Simulation summary

formula; symmetry; case; method; remark; result
phosphosilicate glass with one P to eight Si (modelled as Si32P4O74); -; one CH4 molecule, at one cell's lowest site, centred 3.27 Å from the nearest atom of the undisturbed glass, closest contact H to O 2.67 Å; rev-vdW-DF2 on r2SCAN+rVV10 geometries; "not checked against measurements; the glass is a bond-switching model"; solution energy E_sol (gas-phase reference, negative = bound) -0.35 eV
reaction Ti(cyclo[CCHCHCHCH])(CH3)2(Cp)* → Ti(CH3)2(Cp)* + cyclo[CCHCHCHCH]* on N/Ti-terminated TiN(100); -; -; harmonic transition-state theory on optB88-vdW//rev-vdW-DF2; "the same calculation in rev-vdW-DF2 missed its lab check on barriers; only an estimate, as no saddle converged"; "log10 of the forward rate constant in s⁻¹ at 200 °C 7.2; log10 of the forward rate constant in s⁻¹ at 300 °C 8.3; log10 of the forward rate constant in s⁻¹ at 400 °C 9.1"
gaseous CrH⁺; -; cation of: chromium monohydride; ωB97M-V//ωB97X-D3(BJ); -; 2S+1 (ground state) 5
SiH2 adsorbed on amorphous HfO2 with 6.7 OH per nm²; -; coverage 0.84 per nm², intact; r2SCAN+rVV10; "one small patch, and a learned potential made the glass; at best metastable, as a reacted form is lower in r2SCAN+rVV10; a bond of the surface opens"; "slab deformation energy 3.58 eV; E(adsorbate in adsorbed geometry) − E(relaxed free adsorbate) 0.15 eV; adsorbate-surface interaction energy relative to the deformed fragments -4.69 eV; nonlocal dispersion component of E_ads -0.18 eV; ZPE change on adsorption 0.18 eV; top harmonic vibrational wavenumber of the adsorbate 2221 1/cm"
layered hexagonal phase of GaN containing zinc at 16.7% and titanium at 16.7% of the cation sites, constrained to stay flat; -; unstressed, disorder represented by a single Ga₃₂Zn₈Ti₈N₄₈ quasirandom cell; r2SCAN; not checked against measurements; "lattice parameter a 3.347 Å; c 4.642 Å"
bare (0001) face of ruthenium; -; "reaction RuCpEt(CO)2 → C9H9O2Ru* + H* (by C-H scission; RuCpEt(CO)2 = dicarbonyl(cyclopentadienyl)(ethyl)ruthenium) at a full inhibitor layer of acetic acid (bound by AcOH → C2H3O2* + ½ H2; 7.6 per nm²), less one molecule per cell,, A = 1.57 nm², P = 10 Pa"; transition-state theory on optB88-vdW//r2SCAN+rVV10; "not checked against measurements; a product has no bond to the surface, and might desorb; other bonds change too; with estimated vibrations"; log10 of the rate constant of the reverse reaction in s⁻¹ at 250 °C 10.3
Al atom adsorbed on the surface of a freestanding 1T-PtSe₂ monolayer; -; -; HSE06; "the same atoms are lower as another defect; such sites, shapes and spins missed their lab check"; "spin magnetic moment per supercell, charge state +2 1 μ_B; nearest-neighbor Al–Se distance in charge state +2 2.53 Å; h_Al above the outer atomic plane (q = +2) 1.40 Å; Bader charge of the Al atom in charge state +2 1.50 e; spin magnetic moment per supercell, charge state +1 0.0 μ_B; nearest-neighbor Al–Se distance in charge state +1 2.80 Å"
Zn impurity at the bcc Mo Σ9 (114)[11̄0] symmetric tilt GB; -; on Mo sites, solute coverage 2.37 atoms/nm²; r2SCAN; -; "min. Zn-Mo interatomic distance, d_min 2.57 Å; Bader charge on the zinc solute -0.47 e; segregation-induced normal expansion of the grain boundary, relative to the undecorated boundary -0.12 Å"
reaction POF₃* → PF₃* + O* on Ir(111) precovered with 2.9 PF₃ per nm²; -; lateral cell area: 1.03 nm²; harmonic transition-state theory on optB88-vdW//rev-vdW-DF2; "the same calculation in rev-vdW-DF2 missed its lab check on clean surfaces' barriers; any barrier to entering the layer is left out"; common logarithm of the reaction probability per surface collision from the gas phase at 300 °C, layer blocking not included -0.1
4H-carborundum; -; O–C defect pair (Oᵢ–Cᵢ), 4H polytype, charge +1, Cs symmetry, local vibrational mode: the 3rd highest of 4; r2SCAN; -; "fraction of the mode's kinetic energy localized on the defect's O atom 0.61; fraction of the mode's kinetic energy on a C atom 1.47 Å from the defect's O atom 0.09; fraction of the mode's kinetic energy localized on the defect's C atom 0.09; fraction of the mode's kinetic energy on a Si atom 1.66 Å from the defect's O atom 0.07; fractional contribution to the mode kinetic energy from one C neighbor 1.43 Å from the defect's C 0.05; fraction of the mode's kinetic energy on a Si atom 1.72 Å from the defect's C atom 0.03"
OH⁻ attack on a Si(OSiH₃)₂(OH)-OSiH₃ cluster representing SiO₂ with Si–O bond rupture in aqueous medium; -; 3 additional explicit water molecules, 1 M etchant, associative mechanism; r2SCAN-D4/SMD//B3LYP-D4; this method missed its lab check; "maximum Gibbs energy rise from the reactants or any minimum to a later transition state at 25 °C 68.4 kJ/mol; per-bond log10 TST rate (rate in s⁻¹) for 1 M etchant at T = 25 °C 0.8"
clean NiAl(110); -; "surface Al atom (bonded to 6 Ni and 4 Al, and to F of the adsorbate; 0.1 Å above the adsorbate-free surface's top heavy atom; Al-Ni 2.46 to 2.62 Å, Al-Al 2.88 to 3.01 Å, Al-adsorbate F 1.70 Å; one of 2 alike) beside reacted SF6 (split into F3S (on Ni) and 3 × F (on Al)), θ = 1.08 nm⁻²"; r2SCAN on r2SCAN+rVV10 geometries; other products may be lower; "Al Bader charge (ground state) 1.93 e; Bader charge of Al with the core hole (hole charge included) 0.70 e"
trigonal barium silicide; #164; crystal structure from r2SCAN; PBEsol; -; average Fermi velocity 6.77 ×10⁵ m/s
intermetallic CaCu₅; #191; crystal structure from r2SCAN; HSE06 + Boltzmann transport with a constant mean free path; the same calculation in r2SCAN missed its lab check; "ordinary Hall coefficient R_0 at 295 K in a weak field parallel to a (negative for electron-like carriers) -1.06 ×10⁻¹⁰ m³/C; ordinary part of the weak-field Hall coefficient at 295 K for H//c (R_H < 0 if electron-like) -2.50 ×10⁻¹⁰ m³/C; orientation-averaged normal Hall coefficient at 295 K (low field, negative for n-type conduction) -1.54 ×10⁻¹⁰ m³/C"
gaseous RhF2Cl; -; name: chlorodifluororhodium; B2GP-PLYP-D3(BJ)//ωB97X-D3(BJ); not checked against measurements; "vertical ionization energy 11.18 eV; adiabatic IE 11.04 eV; vertical electron affinity 3.25 eV"
gaseous Ru(cyclo[CH2CHCHCHCHCH])(C6H6); -; -; ωB97M-V//ωB97X-D3(BJ); -; multiplicity of the electronic ground state 2